Computed values

## Mn<sub>3</sub>NiLa<sub>2</sub>Ca<sub>6</sub>Ge<sub>4</sub>O<sub>24</sub> [R-3, No. 148]
r²SCAN results
shear modulus μ: 103 GPa
Young's modulus (Y): 262 GPa

## Na<sub>6</sub>Cd<sub>2</sub>O<sub>8</sub> [P3m1, No. 156], (10-10) slab
r²SCAN+rVV10 results
surface energy σ: 0.8 J m-2

## Ge<sub>3</sub>WN<sub>4</sub> [P1, No. 1]
r²SCAN results
density: 7.11 g/cm3
E<sub>hull</sub> (compound itself excluded from the hull): 23 meV atom⁻¹
cohesive energy: 5.09 eV/atom
DOS at the Fermi level: 0.06 per eV per atom

## Mn<sub>5</sub>N [P-6m2, No. 187]
GGA-PBEsol results
shear modulus μ: 156 GPa
Young's modulus (Y): 403 GPa

## hcp Ru [P63/mmc]
r²SCAN results
magnetic moment per atom: 0.0 μ_B/atom

## AgZnGaSe3 [Cm]
r²SCAN+rVV10 results
density: 5.58 g/cm3
E<sub>hull</sub> (compound itself excluded from the hull): 21 meV atom⁻¹
cohesive energy: 3.26 eV/atom

## Sc<sub>3</sub>LaO<sub>6</sub> [Pc, No. 7]
r²SCAN results
volume: 13 Å3/atom

## IrTaO5 [P2/c]
r²SCAN+rVV10 results
computed E<sub>gap</sub>: 0.0 eV

## Zn<sub>2</sub>SiO<sub>4</sub> phase III, (210) slab
GGA-PBEsol results
surface energy σ: 0.7 J m-2

## SnInV<sub>4</sub>Ta<sub>2</sub> [P4/mmm, No. 123], (211) slab
r²SCAN results
surface energy σ: 2.2 J m-2

## InGa2Ge3 [Imm2]
r²SCAN results
volume: 23 Å3/atom

## TlInO2(OH)2 [Pm], (100) surface
r²SCAN+rVV10 results
remark: may be polar
surface energy σ: 0.9 J m-2

## Cr<sub>2</sub>ThGeC [Cmcm, No. 63], double counting: fixed, bands: r2scan, kelvin: 600
r²SCAN+DMFT at 600 K with a fixed double counting results
relative DMFT spectral weight of the magnetic ions at the poorer gap edge (taken as 0 for no gap or a gap set by a wide band): 0.00 %

## TaRh3Ge3 [P1]
r²SCAN results
volume: 16 Å3/atom

## Mg<sub>3</sub>Co<sub>9</sub>Si<sub>16</sub>O<sub>39</sub>CNF<sub>9</sub> [P1, No. 1]
r²SCAN+U+rVV10 results
formation energy per atom: -2.7 eV/atom

## Ni<sub>2</sub>SiO<sub>5</sub> [P-1, No. 2]
r²SCAN+U results
formation energy per atom: -1.7 eV/atom

## Cu<sub>4</sub>Ti<sub>3</sub>Ca<sub>3</sub> [Amm2, No. 38]
r²SCAN results
magnetic moment per atom: 0.0 μ_B/atom

## Ti<sub>4</sub>InN<sub>5</sub> [P-3m1, No. 164]
r²SCAN results
formation energy per atom: -1.4 eV/atom

## Li<sub>2</sub>Zn<sub>6</sub>FeGaO<sub>14</sub>C<sub>2</sub> [Pc, No. 7]
r²SCAN+U results
volume: 11 Å3/atom

## Zn<sub>5</sub>AgC<sub>3</sub> [Pmc2<sub>1</sub>, No. 26], without spin polarization
r²SCAN results
formation energy per atom: 0.0 eV/atom

## LiMgHf2Ir2AlSn [R3m]
r²SCAN results
density: 11.64 g/cm3
E<sub>hull</sub> (compound itself excluded from the hull): 35 meV atom⁻¹
cohesive energy: 5.41 eV/atom

## RuBi<sub>2</sub>O<sub>5</sub> [Pnma, No. 62]
r²SCAN+rVV10 results
volume: 15 Å3/atom

## HgAgCl<sub>4</sub> [P2<sub>1</sub>/c, No. 14]
HSE results
computed E<sub>gap</sub>: 1.3 eV

## ReCu<sub>2</sub>Cl<sub>6</sub> [P-31c, No. 163]
r²SCAN+rVV10 results
largest atom-resolved magnetic moment: 1.71 Bohr magnetons
spontaneous magnetization: 0.00 T
energy of the lowest non-ferromagnetic order relative to the ferromagnetic state: -30 meV per magnetic atom